We ran PBEsol on HSE06 geometries on the Hᵢ–Y_Hf pair in baddeleyite-type hafnium oxide (charge -1, spin 1/2, about C1 symmetry, nucleus: H with 1 O at 0.98 Å, 1 Hf at 2.33 Å and 1 Y at 2.73 Å, part of the defect, 2.33 Å from the atom with the most spin) (remark: this charge is never the stable one) and found that its ¹H isotropic hyperfine coupling constant is 8.08 MHz, its axial component b of the ¹H hyperfine tensor (with A∥ = a + 2b) is 1.75 MHz and its net unpaired spin inside the atomic Voronoi polyhedron is 0.013 electrons.